- Zn4Hg4SeSTe6 in P1, #1: r2SCAN formation energy -0.4 eV per atom
- PI5 in P4/nmm: LDA (remark: doubtful) density of states within about 0.4 eV of the Fermi level 0.747 states/eV per atom
- Ni3Pd3Fe2 in Pmmm, #47, -3% (001) biaxial strain: PBEsol longest distance from Fe to its first shell of neighbours 2.674 Å, strain normal to the (001) plane 3.542 %
- ReV2S6 in Cm, #8, -1.5% [010] uniaxial strain: rVV10 volume 17 Å³ per atom
- SnY4SbS2 in P2/m, #10, (010) in-plane biaxial strain of -2.4%, no out-of-plane cell relaxation: optPBE-vdW density of states within about 0.2 eV of the Fermi level 0.325 states/eV per atom
- CrTi4N5 in R-3m, #166: PET-OMat-S (machine-learned potential) shear modulus (Hill average) 142.6 GPa, Young's modulus (Hill average) 360.7 GPa, elastic constant C11 453.0 GPa, elastic constant C12 160.5 GPa, elastic constant C13 169.8 GPa, elastic constant C33 397.6 GPa
- Pb2CuWO6 in C2/m: PBEsol largest spin moment on one atom 0.573 μB
- NiIrHf in Cmcm, #63: SevenNet-0 (machine-learned potential) (remark: without LO-TO splitting) highest zone-center phonon 228 cm⁻¹
- ZrPt5Cu2 in I4/mmm: OFR2 formation energy -0.6 eV per atom
- Co3AgNbTa in R3m, #160: PBEsol formation energy 0.1 eV per atom
- NiMo2W2 in P1, #1, +0.75% (001) biaxial strain: EAM (force field) energy relative to the unstrained cell 2.148 meV/atom, mean in-plane stress, positive in tension 3.047 GPa
- PbH4 in C2/c, #15: G0W0+BSE binding energy of the lowest direct exciton 0.705 eV, energy of the lowest bright exciton 6.148 eV, refractive index at 589 nm with excitons 1.771
- VTaHf5C3 in P3m1, #156: r2SCAN density 11.99 g/cm³, mean distance to the nearest neighbour 2.336 Å, lattice constant a 3.210 Å, lattice constant c 18.00 Å, mean distance from the V site to its 6 nearest neighbours 2.908 Å
- wolframite-type magnesium tungstate, +1% (001) biaxial strain: BLYP (remark: doubtful) hole mass (harmonic mean over directions) 3.711 m_e
- Al2Ti2C3 in C2/m, #12: PBEsol density of states within about 0.2 eV of the Fermi level 0.379 states/eV per atom
- CrFCl2 in Immm, #71, -1% (001) biaxial strain: vdW-DF-C09 (remark: doubtful) electron effective mass 0.99 electron masses